DFT results

Ta in P42/mnm, Fe migration by the interstitial mechanism by PBEsol on r2SCAN geometries (remark: the same calculation in r2SCAN missed its lab check) => highest transition-state energy, with the substitutional dopant as the zero of energy 2.79 eV